compound & space group & case & method & remark & result \\
\hline
Ta$_3$Ru & Fm$\bar{3}$m & - & GGA-PBEsol & - & D(E) averaged from about 0.4 eV below to about 0.4 eV above E$_F$ 0.630 states/eV per atom \\
TiNb5Al2C4 & P3m1 & Sn substituting for Nb (site 2 of 5), 1 in 20 & GGA-PBEsol & - & D(E) averaged from about 0.4 eV below to about 0.4 eV above E$_F$ 0.345 states/eV per atom \\
BaAuAl6 & P4/mmm & neutral Al interstitial, 32-atom cell & PBEsol+D3(BJ) & - & D(E) averaged from about 0.4 eV below to about 0.4 eV above E$_F$ 0.285 states/eV per atom \\
D019 Fe$_3$Ga & - & Pt atom occupying a Fe lattice site (Pt$_{\mathrm{Fe}}$), x_Pt = 16.7% & DFT-LDA & - & D(E) averaged from about 0.4 eV below to about 0.4 eV above E$_F$ 0.898 states/eV per atom; spin polarisation near the Fermi level -13.88 %; total spin moment m$_s$ of the cell 10.7 μB; maximum atom-resolved spin moment 2.179 μB \\
YB & Cmcm & - & vdW-DF3-opt2 & - & D(E) averaged from about 0.4 eV below to about 0.4 eV above E$_F$ 0.688 states/eV per atom \\
La$_3$CoAl$_3$Sn$_2$ & P31m & neutral Sn vacancy (V$_{\mathrm{Sn}}$), 27-atom simulation cell & GGA-PBEsol & - & D(E) averaged from about 0.4 eV below to about 0.4 eV above E$_F$ 0.624 states/eV per atom \\
BaAg$_2$AlSe$_4$ & I222 & neutral antisite Ag on the Al sublattice (Ag$_{\mathrm{Al}}$), 32-atom simulation cell & r2SCAN+D3(BJ)-ATM & - & D(E) averaged from about 0.4 eV below to about 0.4 eV above E$_F$ 0.398 states/eV per atom \\
MnAu4Al2 & I4/mmm & - & HSE12s & - & D(E) averaged from about 0.4 eV below to about 0.4 eV above E$_F$ 0.285 states/eV per atom; maximum atom-resolved spin moment 4.460 μB \\
SrRuPb$_2$O$_6$ & P2$_1$/c & - & GGA-PBEsol & - & D(E) averaged from about 0.4 eV below to about 0.4 eV above E$_F$ 0.373 states/eV per atom; spin polarisation near the Fermi level 12.57 %; Voigt–Reuss–Hill shear modulus 34.05 GPa; Hill Young's modulus E$_H$ 91.06 GPa; maximum atom-resolved spin moment 0.997 μB; ν (Hill average) 0.337 \\
Zr$_3$Nb$_2$N$_5$ & C2/m & - & r²SCAN & - & D(E) averaged from about 0.4 eV below to about 0.4 eV above E$_F$ 0.318 states/eV per atom \\
Y$_2$Pt$_3$PdGe$_4$ & P$\bar{4}$m2 & neutral Pt vacancy (V$_{\mathrm{Pt}}$) (4-fold site), 30-atom simulation cell & r2SCAN+D3(BJ)-ATM & - & D(E) averaged from about 0.4 eV below to about 0.4 eV above E$_F$ 0.458 states/eV per atom \\
CsCl-type FeAl & - & Cr atom occupying a Fe lattice site (Cr$_{\mathrm{Fe}}$), 1/16 substitution & r²SCAN & doubtful & D(E) averaged from about 0.4 eV below to about 0.4 eV above E$_F$ 0.524 states/eV per atom; spin polarisation near the Fermi level -41.41 %; total spin moment m$_s$ of the cell 20.2 μB; maximum atom-resolved spin moment 2.907 μB \\
Ti2Si2MoC5 & R3m & Sb substituting for Si (site 2 of 2), 1 in 8 & GGA-PBEsol & - & D(E) averaged from about 0.4 eV below to about 0.4 eV above E$_F$ 0.325 states/eV per atom \\
D019 MoIr$_3$ & - & - & optB88-vdW & - & D(E) averaged from about 0.4 eV below to about 0.4 eV above E$_F$ 0.647 states/eV per atom \\
Ta$_2$Mo$_3$S$_5$Se$_5$ & Cm & - & r²SCAN & - & D(E) averaged from about 0.4 eV below to about 0.4 eV above E$_F$ 0.366 states/eV per atom \\
L21 TiPd$_2$Al & - & Sc atom occupying a Ti lattice site (Sc$_{\mathrm{Ti}}$), 1/8 substitution & GGA-PBEsol & - & D(E) averaged from about 0.4 eV below to about 0.4 eV above E$_F$ 0.709 states/eV per atom \\